First-principles data

## TiTa (P4/nmm, no. 129), (100) surface plane, 8.2 Å film
DFT-PBEsol results
density of states within about 0.2 eV of the Fermi level: 1.416 states/eV per atom

## MoCoGa (I4mm)
DFT-r2SCAN results
density of states within about 0.2 eV of the Fermi level: 0.558 states/eV per atom
mean Fermi velocity: 3.846 10⁵ m/s
spin polarisation near the Fermi level: 3.55 %
largest spin moment on one atom: 0.935 μB

## V2CoPd (P4/mmm), (110) surface, 5.5 Å film
r2SCAN+rVV10 results
density of states within about 0.2 eV of the Fermi level: 1.058 states/eV per atom

## VMn5Ga4 (P4/mmm, no. 123)
DFT-r2SCAN results
remark: doubtful
density of states within about 0.2 eV of the Fermi level: 0.603 states/eV per atom
spin polarisation near the Fermi level: -30.69 %
largest spin moment on one atom: 3.173 μB

## Ca5Pd4Ag (P4/mmm), (110) surface, 5.0 Å film
DFT (LDA) results
density of states within about 0.2 eV of the Fermi level: 0.402 states/eV per atom

## Sc4RhPd2Au (R-3m), (10-10) surface, 6.7 Å film
DFT-HSE06 results
density of states within about 0.2 eV of the Fermi level: 0.542 states/eV per atom

## ThPt2 (I4/mmm, no. 139), (001) surface plane, 7.2 Å film
DFT (LDA) results
density of states within about 0.2 eV of the Fermi level: 0.348 states/eV per atom

## TaAu2Cu, (110)-oriented slab, about 8 Å thick, with Pd for the outermost Au
DFT-HSE06 results
remark: doubtful
density of states within about 0.2 eV of the Fermi level: 0.536 states/eV per atom

## Y2Cr2CSi2 (C2/m)
DFT-HSE06 results
density of states within about 0.2 eV of the Fermi level: 0.224 states/eV per atom

## SrInP (P4/nmm, no. 129)
DFT-r2SCAN results
density of states within about 0.2 eV of the Fermi level: 0.214 states/eV per atom

## Ca2Rh (I4/mcm, no. 140), (101) surface plane, 6.9 Å film
DFT-HSE06 results
density of states within about 0.2 eV of the Fermi level: 0.647 states/eV per atom

## Ir2Cu3 (R-3m, no. 166), (10-11) surface plane, 9.2 Å film
DFT (LDA) results
density of states within about 0.2 eV of the Fermi level: 0.851 states/eV per atom